First-principles data

Within r²SCAN+rVV10 on rev-vdW-DF2 geometries, an ordered monolayer of the amine C10H6F17N (R-NH2 → RNH2*, R = 1H,1H,2H,2H-perfluorodecyl) on bare monoclinic WO3(001) (1.84 molecules per nm², 1 per cell) (remark: this kind of calculation missed its lab check; such changes were mostly too negative) is found to have a ΔWF upon coating (vacuum-level offset, band bending not included) of -0.51 eV.
Within optB88-vdW on rev-vdW-DF2 geometries, an ordered monolayer of the carboxylic acid C13H10O2 (R-COOH → RCOO* + H*, R = biphenyl-4-yl, H* on a surface anion) on clean (0001) facet of α-phase Al<sub>2</sub>O<sub>3</sub> (5.11 molecules per nm², 2 per cell) (remark: this kind of calculation missed its lab check; such changes were mostly too negative) is found to have a ΔWF upon coating (vacuum-level offset, band bending not included) of -1.03 eV.
Within BEEF-vdW on rev-vdW-DF2 geometries, an ordered monolayer of the silanetriol C6H8O3Si (O-H* + R-Si(OH)3 → O-Si(OH)2R* + H2O, R = phenyl) on α-quartz SiO<sub>2</sub>(0001) surface with a geminal silanol density of 9.7 nm⁻² (3.25 molecules per nm², 2 per cell) (remark: this kind of calculation missed its lab check; such changes were mostly too negative; the silanes aren't cross-linked) is found to have a ΔWF upon coating (vacuum-level offset, band bending not included) of -1.46 eV.
An ordered monolayer of the carboxylic acid C12H24O3 (R-COOH → RCOO* + ½ H2, R = 11-hydroxyundecyl) on bare W(110) (4.04 molecules per nm², 2 per cell) was studied in rev-vdW-DF2 (remark: this kind of calculation missed its lab check; such changes were mostly too negative), where its ΔΦ equals -2.37 eV.
Within r²SCAN+rVV10 on rev-vdW-DF2 geometries, an ordered monolayer of the alcohol C18H38O (R-OH → RO* + H*, R = octadecyl, H* on a surface anion) on anatase-type TiO<sub>2</sub> with a clean exposed (101) plane (5.17 molecules per nm², 2 per cell) (remark: this kind of calculation missed its lab check; such changes were mostly too negative; protons moved, so the layer isn't quite the equation's product) is found to have a ΔWF upon coating (vacuum-level offset, band bending not included) of -1.74 eV.
Within optB88-vdW on rev-vdW-DF2 geometries, an ordered monolayer of the phosphonic acid C11H25O4P (R-PO(OH)2 → RPO3H* + H*, R = 11-hydroxyundecyl, H* on a surface anion) on unfunctionalized Cu<sub>2</sub>O(111) (3.23 molecules per nm², 1 per cell) (remark: this kind of calculation missed its lab check; such changes were mostly too negative; a non-stoichiometric surface may be more stable; includes a rearrangement of the surface) is found to have a ΔWF upon coating (vacuum-level offset, band bending not included) of -0.84 eV.
Within optB88-vdW on rev-vdW-DF2 geometries, an ordered monolayer of the phosphonic acid C11H25O4P (R-PO(OH)2 → RPO3H* + ½ H2, R = 11-hydroxyundecyl) on clean Mo(110) (4.09 molecules per nm², 2 per cell) (remark: this kind of calculation missed its lab check; such changes were mostly too negative; noisy by about 0.05 eV) is found to have a ΔΦ of -1.88 eV.
An ordered monolayer of the phosphonic acid C12H27O3P (R-PO(OH)2 → RPO3H* + ½ H2, R = dodecyl) on bare Cu(111) (5.21 molecules per nm², 2 per cell) was studied in r²SCAN+rVV10 on rev-vdW-DF2 geometries (remark: this kind of calculation missed its lab check; such changes were mostly too negative), where its ΔΦ equals -1.12 eV.
An ordered monolayer of the sulfonic acid C10H5F17O3S (R-SO3H → RSO3* + H*, R = 1H,1H,2H,2H-perfluorodecyl, H* on a surface anion) on bare monoclinic HfO2(-111) (2.29 molecules per nm², 1 per cell) was studied in optB88-vdW on rev-vdW-DF2 geometries (remark: this kind of calculation missed its lab check; such changes were mostly too negative), where its ΔWF upon coating (vacuum-level offset, band bending not included) equals -0.35 eV.
An ordered monolayer of the sulfonic acid C4H10O3S (R-SO3H → RSO3* + ½ H2, R = butyl) on clean Ru(0001) (4.54 molecules per nm², 2 per cell) was studied in optB88-vdW on rev-vdW-DF2 geometries (remark: this kind of calculation missed its lab check; such changes were mostly too negative; noisy by about 0.05 eV), where its ΔΦ equals -3.01 eV.